Computed values

Q: What does LAK on r2SCAN geometries give for an O atom (bonded to 1 In, 1 Ga and 1 Zn; 3.98 Å from the defect) at an O vacancy holding one H (charge -1; as H on metal; the missing O was bonded to 2 In, 1 Ga and 1 Zn; nearest metals Zn at 1.6 Å, Ga at 2.2 Å, In at 2.4 Å, Ga at 3.1 Å and In at 3.3 Å) in InGaZnO4 (amorphous) (remark: such values missed their lab check; a learned potential made the glass; metals trap two of the electrons, and in HSE06 such forms are almost never as stable as charge +1)?
A: The quadrupole coupling C_Q of ¹⁷O is 3.95 MHz.